Ge, Ar hopping between interstitial positions, path: the lowest for long-range travel, charge 0
functional: r²SCAN
remark: this method missed its lab check
lowest principal value of the saddle's elastic dipole less the ground state's orientation average (positive if it expands the crystal): -12.2 eV
middle principal value of the saddle's elastic dipole less the ground state's orientation average (positive if it expands the crystal): 7.9 eV
highest principal value of the saddle's elastic dipole less the ground state's orientation average (positive if it expands the crystal): 7.9 eV

the gas-phase dissociation PH(NMe2) → PH + NMe2
functional: ωB97M-V//ωB97X-D3(BJ)
remark: not checked against measurements
bond dissociation energy at 0 K: 2.99 eV